Computed values

[HSE06 on r²SCAN geometries] amorphous In2O3 (a-In2O3), In atom (bonded to 6 O; 3.94 Å from the defect) at an O vacancy (charge 0; the missing O was bonded to 3 In; nearest metals In at 1.8 Å, In at 2.0 Å, In at 2.6 Å, In at 3.5 Å and In at 3.8 Å) (remark: such values missed their lab check, which had only other elements; a learned potential made the glass; the structure isn't a minimum in HSE06): ¹¹⁵In NMR quadrupolar coupling parameter C_Q = 177 MHz
[HSE06 on r²SCAN geometries] amorphous In-Ga oxide (In:Ga = 2:1), In atom (bonded to 6 O; 3.87 Å from the defect) at two interstitial H from a split H2 (charge 0; as one H on metal and a hydroxyl; the metals nearest to either H are In at 1.8 Å, Ga at 2.6 Å, In at 2.7 Å, In at 2.7 Å and In at 2.8 Å) (remark: such values missed their lab check, which had only other elements; a learned potential made the glass): ¹¹⁵In NMR quadrupolar coupling parameter C_Q = 179 MHz
[r2SCAN meta-GGA] amorphous In-Zn mixed oxide with a molar In-to-Zn ratio of 5:1, In atom (bonded to 5 O; 2.75 Å from the defect) at interstitial H (charge +1; as a hydroxyl; nearest metals In at 2.6 Å, In at 2.8 Å, In at 2.9 Å, In at 2.9 Å and In at 3.1 Å) (remark: such values missed their lab check, which had only other elements; a learned potential made the glass): ¹¹⁵In NMR quadrupolar coupling parameter C_Q = 290 MHz, EFG asymmetry parameter η = 0.87
[r2SCAN meta-GGA] amorphous In-Zn oxide (In:Zn = 1:1), In atom (bonded to 5 O; 3.33 Å from the defect) at an O vacancy holding two H (charge 0; as two H on metals; the missing O was bonded to 3 In; nearest metals In at 1.9 Å, In at 2.3 Å, In at 2.4 Å, Zn at 3.2 Å and Zn at 3.3 Å) (remark: such values missed their lab check, which had only other elements; a learned potential made the glass; includes a lasting rearrangement of the glass): ¹¹⁵In NMR quadrupolar coupling parameter C_Q = 157 MHz, EFG asymmetry parameter η = 0.76
[HSE06 on r²SCAN geometries] amorphous In-Zn oxide (In:Zn = 2:1), In atom (bonded to 5 O; 3.95 Å from the defect) at interstitial H (charge -1; as H on metal; nearest metals In at 1.7 Å, Zn at 1.8 Å, In at 2.1 Å, In at 3.3 Å and In at 3.4 Å) (remark: such values missed their lab check, which had only other elements; a learned potential made the glass; usually not the lowest form at this charge): ¹¹⁵In NMR quadrupolar coupling parameter C_Q = -261 MHz
[r²SCAN with semicore states] amorphous In-Ga-Zn-O (In:Ga:Zn = 10:1:1), In atom (bonded to 5 O at 2.06 to 2.29 Å), quenched sample no. 5, free of defects (remark: such values missed their lab check, which had only other elements; a learned potential made the glass): ¹¹⁵In NMR quadrupolar coupling parameter C_Q = 267 MHz
[HSE06 on r²SCAN geometries] amorphous In-Ga-Zn-O (In:Ga:Zn = 2:3:1), In atom (bonded to 6 O; 2.67 Å from the defect) at an O vacancy holding two H (charge +2; as one H on metal and a hydroxyl; the missing O was bonded to 1 In, 2 Ga and 1 Zn; nearest metals Ga at 1.8 Å, Ga at 2.3 Å, In at 2.4 Å, Zn at 2.8 Å and Ga at 3.4 Å) (remark: such values missed their lab check, which had only other elements; a learned potential made the glass): ¹¹⁵In NMR quadrupolar coupling parameter C_Q = 256 MHz
[LAK on r²SCAN geometries] amorphous In-Ga mixed oxide with a molar In-to-Ga ratio of 1:1, In atom (with a share of the trapped electrons; neighbours O at 2.02, 2.09 and 2.23 Å; nearest metal Ga at 2.69 Å; 1.57 Å from the defect) at an O vacancy holding one H (charge -1; as H on metal; the missing O was bonded to 3 In and 1 Ga; nearest metals In at 1.6 Å, Ga at 1.7 Å, In at 2.4 Å, In at 2.4 Å and Ga at 3.6 Å) (remark: such values missed their lab check, which had only other elements; a learned potential made the glass; metals trap two of the electrons, and in HSE06 such forms are almost never as stable as charge +1): ¹¹⁵In NMR quadrupolar coupling parameter C_Q = 378 MHz, EFG asymmetry parameter η = 0.78
[HSE06 on r²SCAN geometries] amorphous In-Ga-Zn-O (In:Ga:Zn = 3:2:1), In atom (bonded to 5 O; 3.64 Å from the defect) at interstitial H (charge -1; as H on metal; nearest metals Ga at 1.7 Å, Ga at 1.9 Å, Ga at 2.8 Å, Ga at 2.9 Å and In at 3.3 Å) (remark: such values missed their lab check, which had only other elements; a learned potential made the glass; usually not the lowest form at this charge): ¹¹⁵In NMR quadrupolar coupling parameter C_Q = -367 MHz
[HSE06 on r²SCAN geometries] amorphous In-Ga-Zn-O (In:Ga:Zn = 5:1:3), In atom (bonded to 4 O; 3.06 Å from the defect) at interstitial H (charge +1; as a hydroxyl; nearest metals In at 2.5 Å, Ga at 2.5 Å, Zn at 2.9 Å, In at 2.9 Å and In at 3.1 Å) (remark: such values missed their lab check, which had only other elements; a learned potential made the glass; includes a lasting rearrangement of the glass): ¹¹⁵In NMR quadrupolar coupling parameter C_Q = 265 MHz
[LAK on r²SCAN geometries] amorphous In-Ga oxide (In:Ga = 1:2), In atom (bonded to 4 O at 2.05 to 2.15 Å), defect-free, quenched sample 8 (remark: such values missed their lab check, which had only other elements; a learned potential made the glass): ¹¹⁵In NMR quadrupolar coupling parameter C_Q = 270 MHz
[LAK on r²SCAN geometries] amorphous In-Ga-Zn-O (In:Ga:Zn = 2:1:3), In atom (bonded to 5 O; to 6 O without the defect; 2.04 Å from the defect) at an O vacancy (charge 0; the missing O was bonded to 1 In, 1 Ga and 2 Zn; nearest metals Zn at 1.6 Å, Zn at 1.6 Å, In at 2.0 Å, Ga at 2.3 Å and Zn at 3.3 Å) (remark: such values missed their lab check, which had only other elements; a learned potential made the glass): ¹¹⁵In NMR quadrupolar coupling parameter C_Q = 260 MHz
[LAK on r²SCAN geometries] amorphous In-Ga-Zn-O (In:Ga:Zn = 3:1:1), In atom (bonded to 6 O; 3.38 Å from the defect) at interstitial H (charge -1; as a hydroxyl; nearest metals In at 2.6 Å, Zn at 2.8 Å, In at 2.8 Å, In at 2.9 Å and In at 3.0 Å) (remark: such values missed their lab check, which had only other elements; a learned potential made the glass; it may ionize in a larger cell; metals trap two of the electrons, and in HSE06 such forms are almost never as stable as charge +1; includes a lasting rearrangement of the glass): ¹¹⁵In NMR quadrupolar coupling parameter C_Q = -205 MHz
[LAK on r²SCAN geometries] amorphous In-Ga mixed oxide with a molar In-to-Ga ratio of 3:1, In atom (bonded to 5 O at 2.06 to 2.16 Å) (the higher in coupling of 2 such), quenched sample no. 7, free of defects (remark: such values missed their lab check, which had only other elements; a learned potential made the glass): ¹¹⁵In NMR quadrupolar coupling parameter C_Q = 286 MHz